DFT results

Q: What does scalar-relativistic ωB97M-V give for an isolated neutral Mn–Os atom pair (lowest-energy electronic solution found, classical scattering integral over the repulsive part of the pair potential, energy as ECM) (remark: not checked against measurements)?
A: The σMT(E = 100 eV) is 3.91 Å², the σMT(E = 300 eV) is 2.62 Å², the σMT(E = 1000 eV) is 1.54 Å² and the σMT(E = 3000 eV) is 0.857 Å².